First-principles data

gas-phase dissociative electron attachment e⁻ + Ru(CO)2(PMe3) → Ru(CO)2⁻ + PMe3 | PBE0-D3(BJ)//ωB97X-D3(BJ) (remark: not checked against measurements) | minimum energy thermochemically required for the reaction at 0 K: 0.61 eV